We ran hybrid DFT (HSE06) on P on O's site in InGaZnO4 (P2/m) (Ga and Zn ordered in rows, charge +2, spin 1/2, on the O site with 2 Ga and 2 Zn at a mean 2.03 Å, about C1 symmetry, nucleus: O with 1 P at 1.61 Å and 1 In at 2.20 Å, 1.61 Å from the atom with the most spin) (remark: this charge is never the stable one; the sign means little, as η is near 1) and found that its quadrupole coupling eQVzz/h of ¹⁷O is -6.29 MHz and its field-gradient asymmetry η is 0.94. We ran r2SCAN on HSE06 geometries on W_Hf in monoclinic hafnium oxide (P2₁/c) (charge -1, spin 3/2, about C1 symmetry, nucleus: O with 3 Hf at 2.07 to 2.13 Å and 1 W at 2.72 Å, 2.72 Å from the atom with the most spin) and found that its quadrupole coupling eQVzz/h of ¹⁷O is 1.63 MHz and its net spin on the atom (in its Voronoi cell) is 0.061 electrons. We ran r2SCAN on HSE06 geometries on a nearest-neighbor V_Al–Ge_Al pair in alpha-alumina (R3̄c) (charge -1, spin 1/2, about C1 symmetry, nucleus: O with 4 Al at 1.87 to 2.02 Å, 2.5 Å from the atom with the most spin) and found that its quadrupole coupling eQVzz/h of ¹⁷O is -0.98 MHz and its net spin on the atom (in its Voronoi cell) is 0.120 electrons. When Agᵢ in alpha-quartz silica (charge 0, spin 1/2, about C2 symmetry, nucleus: O with 2 Si at 1.63 to 1.64 Å and 1 Ag at 2.36 Å, 2.36 Å from the atom with the most spin, mean of 2 alike) is calculated with r2SCAN on HSE06 geometries (remark: this charge is never the stable one), the quadrupole coupling eQVzz/h of ¹⁷O is -5.23 MHz and the net spin on the atom (in its Voronoi cell) is 0.018 electrons.